{"formula": "In4AlP5", "sg": "Imm2, no. 44", "xc": "DFT-PBEsol", "transverse speed of sound in a polycrystal [km/s]": 2.808, "elastic Debye temperature [K]": 322.1}
{"formula": "KAgCdS2", "sg": "P2/c", "xc": "DFT-PBEsol", "transverse speed of sound in a polycrystal [km/s]": 1.444, "elastic Debye temperature [K]": 163.6}
{"formula": "Cs3Au2Cl", "sg": "Immm", "xc": "DFT-PBEsol", "transverse speed of sound in a polycrystal [km/s]": 0.990, "elastic Debye temperature [K]": 93.52}
{"formula": "BiSb3Si2O10", "sg": "P1, no. 1", "xc": "MACE-MPA-0+D3(BJ) (machine-learned potential)", "transverse speed of sound in a polycrystal [km/s]": 2.657, "elastic Debye temperature [K]": 366.1}
{"formula": "Fr2CuAgTiTe4", "sg": "C222, no. 21", "xc": "PET-MAD-S 1.6+D3(BJ) (machine-learned potential)", "transverse speed of sound in a polycrystal [km/s]": 1.517, "elastic Debye temperature [K]": 153.8}
{"formula": "HfPb2GeO8", "sg": "Cmmm", "xc": "DFT-PBEsol", "transverse speed of sound in a polycrystal [km/s]": 2.884, "elastic Debye temperature [K]": 414.3}
{"formula": "Sr2Sn4Te5S", "sg": "C2/m, no. 12", "xc": "DFT-PBEsol", "transverse speed of sound in a polycrystal [km/s]": 1.927, "elastic Debye temperature [K]": 202.4}
{"formula": "KNa2Au3C6", "sg": "C2/m, no. 12", "xc": "PET-OMAD-S (machine-learned potential)", "transverse speed of sound in a polycrystal [km/s]": 2.033, "elastic Debye temperature [K]": 249.3}
{"formula": "La2AgPt5Al4", "sg": "Cmmm, no. 65", "xc": "DFT-PBEsol", "transverse speed of sound in a polycrystal [km/s]": 2.559, "elastic Debye temperature [K]": 323.3}
{"formula": "CsRbNa2ZrTiO6", "sg": "Amm2", "xc": "DFT-PBEsol", "transverse speed of sound in a polycrystal [km/s]": 2.233, "elastic Debye temperature [K]": 295.0}
{"formula": "Nb4VZn", "sg": "Amm2, no. 38", "xc": "PET-OMAD-S (machine-learned potential)", "transverse speed of sound in a polycrystal [km/s]": 2.072, "elastic Debye temperature [K]": 275.9}
{"formula": "Li2RbPSe2S2", "sg": "Fmm2, no. 42", "xc": "PET-OMat-S (machine-learned potential)", "transverse speed of sound in a polycrystal [km/s]": 2.079, "elastic Debye temperature [K]": 236.6}
{"formula": "SrCr2Sb2", "sg": "P-3m1, no. 164", "xc": "HSE12s", "transverse speed of sound in a polycrystal [km/s]": 2.001, "elastic Debye temperature [K]": 217.7}
{"formula": "CuHg2AlSe3S", "sg": "Cm", "xc": "DFT-PBEsol", "transverse speed of sound in a polycrystal [km/s]": 1.750, "elastic Debye temperature [K]": 203.5}
{"formula": "CaInO2I", "sg": "C2/m, no. 12", "xc": "DFT (LDA)", "transverse speed of sound in a polycrystal [km/s]": 2.004, "elastic Debye temperature [K]": 248.3}
{"formula": "Ti2NiPtGe2", "sg": "P-4m2, no. 115", "xc": "DFT-PBEsol", "transverse speed of sound in a polycrystal [km/s]": 2.965, "elastic Debye temperature [K]": 391.6}
{"formula": "Ga5As4Sb", "sg": "I-4m2", "xc": "DFT-r2SCAN", "transverse speed of sound in a polycrystal [km/s]": 2.854, "elastic Debye temperature [K]": 326.9}
{"formula": "Al3PAsSb", "sg": "Cm, no. 8", "xc": "DFT-PBEsol", "transverse speed of sound in a polycrystal [km/s]": 3.221, "elastic Debye temperature [K]": 370.3}
{"formula": "CuAgCdGeS2Te2", "sg": "P1, no. 1", "xc": "MACE-MPA-0 (machine-learned potential)", "transverse speed of sound in a polycrystal [km/s]": 1.637, "elastic Debye temperature [K]": 184.1}
{"formula": "Ag2Ge2Si2As5P", "sg": "P1, no. 1", "xc": "SevenNet-0 (machine-learned potential)", "remark": "doubtful: it relaxed to a cell whose proportions differ from the given one's by over 8%", "transverse speed of sound in a polycrystal [km/s]": 1.704, "elastic Debye temperature [K]": 201.4}
{"formula": "HfSn2GeO8", "sg": "Cmm2", "xc": "DFT-r2SCAN", "transverse speed of sound in a polycrystal [km/s]": 3.831, "elastic Debye temperature [K]": 563.7}
{"formula": "GaSc2AlN4", "sg": "Pmmm, no. 47", "xc": "DFT-PBEsol", "transverse speed of sound in a polycrystal [km/s]": 5.621, "elastic Debye temperature [K]": 853.9}
{"formula": "Sc3Al2AgSe8", "sg": "R3m, no. 160", "xc": "DFT-PBEsol", "transverse speed of sound in a polycrystal [km/s]": 2.107, "elastic Debye temperature [K]": 247.4}
{"formula": "Ag2GeS2Te", "sg": "Cmc2_1, no. 36", "xc": "DFT-PBEsol", "transverse speed of sound in a polycrystal [km/s]": 1.706, "elastic Debye temperature [K]": 197.8}